First-principles data

Nb4 O5 (001) surface in P42/nmc, outermost layer 2 Nb, subsurface 5 O; r2SCAN; surface energy σ 2.16 J/m²
clinopyroxene CaCoSi2O6 (110) surface, outermost layer O, subsurface Co, O and Si; r2SCAN+U; surface energy σ 0.97 J/m²
Sc3As2Te in P63/mmc, (0001) surface, ending in half a plane of Te over Sc; r2SCAN; surface energy σ 1.00 J/m²
Cs1 K2 (0001) surface in P63/mmc, outermost layer half a plane of K, subsurface Cs; r2SCAN; surface energy σ 0.11 J/m²
As2 Si1 Te4 (0001) surface in R-3m, outermost layer Te, subsurface As; r2SCAN+rVV10; surface energy σ 0.18 J/m²
T′-La2PdO4 in I4/mmm, (101) surface, ending in half a plane of O over La; r2SCAN; surface energy σ 1.00 J/m²
Al1 Au1 Er1 (100) surface in Pnma, outermost layer Er, subsurface Al; r2SCAN; surface energy σ 1.48 J/m²
O11 Sr4 Ti4 (100) surface in Amm2, outermost layer half a plane of Sr2O, subsurface O; r2SCAN; surface energy σ 1.13 J/m²
As1 Be1 Na1 (0001) surface in P63/mmc, outermost layer half a plane of Na, subsurface BeAs; r2SCAN; surface energy σ 0.60 J/m²
Ca1 Co2 F6 (10-11) surface in P-31m, outermost layer F, subsurface F and Co; r2SCAN+U; surface energy σ 0.59 J/m²
AgC5O3NH4S (101) surface in C2, outermost layer O, subsurface H; r2SCAN+rVV10; surface energy σ 0.23 J/m²
As2 Dy1 K3 S8 (11-1) surface in C2/c, outermost layer half a plane of K, subsurface half a plane of K, half a plane of K and S; r2SCAN+rVV10; surface energy σ 0.28 J/m²